crystal, symmetry, case, method, remark, log₁₀(N_vac/N_host) for a trapped S fraction of 0.5 at T = 100 °C, log₁₀(N_vac/N_host) for a trapped S fraction of 0.5 at T = 400 °C, log₁₀(N_vac/N_host) for a trapped S fraction of 0.5 at T = 800 °C
zirconium(III) nitride, Fm-3m, S bound to the Zr vacancy, DFT-r2SCAN, "not checked against measurements; the lowest interstitial has a host atom off its site, which may take a high barrier to reach; in the undisturbed crystal it would dissolve less, bind to vacancies much more strongly and perhaps move faster; the small cell strains the interstitial, raising its energy", -23.8, -13.3, -8.4
Ni3Al, Pm-3m, S trapped at a vacancy of Al, PBEsol on rescaled r²SCAN geometries, "not checked against measurements; run without spin, though r2SCAN would give the crystal moments", -44.0, -25.6, -17.0
tungsten monocarbide, P-6m2, S bound to the C vacancy, DFT-r2SCAN, not checked against measurements, -103.1, -56.9, -35.4
TaN, P-6m2, S trapped at a vacancy of Ta, RPBE on rescaled r²SCAN geometries, "not checked against measurements; the small cell strains the interstitial, raising its energy", -50.2, -28.3, -18.1